Computed values

Formula	Symmetry	Case	Functional	Remark	Result
cubic Fe13Ge3	Pm-3m	Ge-site Mo, site fraction 1/6	DFT-r2SCAN	doubtful	ΔE_sub 0.62 eV
Cd2Zn3S2Se3	R3m	(11-20) surface, 4.0 Å film	DFT (LDA)	doubtful: it includes the strain energy of another functional's geometry	surface formation energy 0.40 J m-2
monoclinic ordered Ge0.4375Si0.5625	Cm	neutral Si vacancy (site 1 of 9), 48-atom host supercell, Si-rich regime	PET-OMat-S (machine-learned potential)	-	E_form 2.75 eV
monoclinic Cd3HgZn2Te6	Pm	Te-site Cl (next to 1 Cd and 3 Zn), site fraction 1/12	DFT (LDA)	doubtful: it includes the strain energy of another functional's geometry	ΔE_sub 0.37 eV